{"compound": "amorphous InGaZnO4 of low density (5.53 g/cm³)", "system": "O atom (neighbours Ga at 1.83 Å (which has 4 O), In at 2.07 Å (5 O), In at 2.27 Å (5 O); 2.6 Å from the defect) at interstitial H (charge -1; as H on metal; nearest metals In at 1.9 Å, In at 2.0 Å, In at 3.6 Å, In at 3.7 Å and In at 3.7 Å)", "method": "HSE06 ΔSCF on r2SCAN geometries", "remark": "not checked against measurements; a learned potential made the glass; usually not the lowest form at this charge; without the cell's charged background, about 0.2 eV higher per unit of positive charge", "O 1s core-level binding energy shift relative to the O average in the defect-free film [eV]": -0.65}